Calculated properties

Formula & Case & Theory & On-site force constant of As (in any direction) [eV/Å²] \\
\hline
sphalerite zinc monoselenide & Zn-site As (As$_\text{Zn}$), charge +1 & DFT-r2SCAN & 7.3 \\